trigonal ordered AlTe0.25Se0.25S0.5 (space group P3m1) by rVV10 → mean atomic volume 25.4 Å^3/atom
orthorhombic Ti2VMn2Zn3 (space group Amm2), (001) biaxial strain, ε = +1% by PBEsol (remark: doubtful) → longest center-to-vertex distance in the Ti coordination polyhedron 3.194 angstrom, strain component in the direction normal to (001) -1.471 %
tetragonal WSeO6 (space group P4cc) by PBEsol → mean atomic volume 12.5 Å^3/atom
AgCu2Al (space group F-43m) by r2SCAN → formation enthalpy -0.05 eV/atom
monoclinic BaSnP2O8 (space group C2/m) by PBEsol (remark: doubtful) → hole effective mass mh* harmonically averaged over directions 2.326 m₀
monoclinic BeCd2HgTe4 (space group Pm), (010) biaxial strain, ε = +1.5% by r2SCAN+D4 → computed direct band gap 0.816 eV
cubic NdMnO3 (space group Pm-3m) by PBEsol (remark: not the ground state) → largest local magnetic moment (spin contribution) 3.084 μB; vs experimental value: NdMnO3 (orthorhombic perovskite, Pnma): ordered moment = 4.1 μB (for Mn, 2 K, A-type antiferromagnetic Mn order, neutron powder diffraction)
trigonal ordered Cd0.5Mg0.5S0.5Se0.5 (space group P3m1), +1.5% (11-20) biaxial strain, out-of-plane dimension fixed by PBE → hole effective mass mh* harmonically averaged over directions 0.426 m₀, strain energy 3.548 meV atom⁻¹, average in-plane stress (tensile positive) 1.568 GPa
trigonal SnSSe (space group P3m1), constrained to the ZrSSe lattice by rev-vdW-DF2 → computed direct band gap 1.172 eV
tetragonal Sr2FeTaO6 (space group P4/mmm) by r2SCAN → total magnetic moment per atom 0.47 μB per atom
GeSi9 (space group I-4m2) by PW91 → computed direct band gap 0.567 eV
Cd2ZnTe3 (space group P3m1) by Stillinger-Weber (force field) → compression modulus 47 GPa